Simulation summary

BiPtScO6 in P42nm, T/K = 300 by r²SCAN => 50% quantile of the κL-weighted phonon frequency distribution 62 cm^-1, 90% quantile of the κL-weighted phonon frequency distribution 127 cm^-1
Cs2RbMn2F7 in I4/mmm, T/K = 300 by r²SCAN+U => 50% quantile of the κL-weighted phonon frequency distribution 41 cm^-1, 90% quantile of the κL-weighted phonon frequency distribution 221 cm^-1
SrAt2 (strontium astatide) in P-3m1, T/K = 300 by r²SCAN+rVV10 => 50% quantile of the κL-weighted phonon frequency distribution 24 cm^-1, 90% quantile of the κL-weighted phonon frequency distribution 60 cm^-1
KNiAsO4 in R-3, at 600 K by r²SCAN+U => 50% quantile of the κL-weighted phonon frequency distribution 51 cm^-1, 90% quantile of the κL-weighted phonon frequency distribution 139 cm^-1
Ba2CuO2Se in P4/mmm, T/K = 600 by r²SCAN => 50% quantile of the κL-weighted phonon frequency distribution 70 cm^-1, 90% quantile of the κL-weighted phonon frequency distribution 207 cm^-1
NiRhAsO6 in P-31c, T/K = 600 by r²SCAN+U => 50% quantile of the κL-weighted phonon frequency distribution 85 cm^-1, 90% quantile of the κL-weighted phonon frequency distribution 213 cm^-1
h-boron nitride in P63/mmc, T/K = 600 by r²SCAN+rVV10 => 50% quantile of the κL-weighted phonon frequency distribution 454 cm^-1, 90% quantile of the κL-weighted phonon frequency distribution 815 cm^-1
zircon-type thulium phosphate, T/K = 600 by r²SCAN => 50% quantile of the κL-weighted phonon frequency distribution 72 cm^-1, 90% quantile of the κL-weighted phonon frequency distribution 177 cm^-1
Y4Zr3O12 in P-1, at 600 K by r²SCAN => 50% quantile of the κL-weighted phonon frequency distribution 66 cm^-1, 90% quantile of the κL-weighted phonon frequency distribution 197 cm^-1
Na2GeO3 (sodium germanate) in Cmc21, T/K = 600 by r²SCAN => 50% quantile of the κL-weighted phonon frequency distribution 59 cm^-1, 90% quantile of the κL-weighted phonon frequency distribution 205 cm^-1
ZnAlCrS4 in Imma, T/K = 300 by r²SCAN => 50% quantile of the κL-weighted phonon frequency distribution 59 cm^-1, 90% quantile of the κL-weighted phonon frequency distribution 158 cm^-1
Li2In2SiS6 in Cc, T/K = 300 by r²SCAN => 50% quantile of the κL-weighted phonon frequency distribution 31 cm^-1, 90% quantile of the κL-weighted phonon frequency distribution 67 cm^-1